Simulation summary

| compound | case | theory | remark | energy of the transition state less that on the clean surface, both relative to the gas [eV] |
|---|---|---|---|---|
| reaction Rh(acac)(cod)* → Rh(acac)* + cod* on Rh(111) precovered with 10.2 H per nm² | 1.57 nm² cell, acac: acetylacetonate, cod: 1,5-cyclooctadiene | optB88-vdW//rev-vdW-DF2 | the same calculation in rev-vdW-DF2 missed its lab check on clean surfaces' barriers; the clean surface's value is doubtful; only an estimate, as no saddle converged | 0.35 |
| reaction Ru(C2H5)Cp(CO)2* → Ru(cyclo[CCHCHCHCH])(C2H5)(CO)2* + H* on Ru(10-15) precovered with 8.9 CO per nm² | surface cell area 1.69 nm² | optB88-vdW//rev-vdW-DF2 | the same calculation in rev-vdW-DF2 missed its lab check on clean surfaces' barriers; the barrier may be far too high, as the path may not begin at the reactant's lowest pose; it binds differently on the clean surface | 1.96 |